Simulation summary

Calculations on the NH adsorption complex on clean Cu(111) (coverage 1.14 per nm², intact) with rev-vdW-DF2 yield a length of the shortest adsorbate-to-surface N-Cu bond of 1.90 angstrom.

Calculations on aniline adsorbed on bare Cu2O(111) (coverage 0.81 per nm², intact) with r2SCAN+rVV10 yield a length of the shortest adsorbate-to-surface N-Cu bond of 1.94 angstrom, a largest C-N bond length change upon adsorption of 0.056 angstrom, a largest N-H bond length change upon adsorption of 0.011 angstrom and a largest change in carbon-carbon bond length on adsorption of -0.011 angstrom.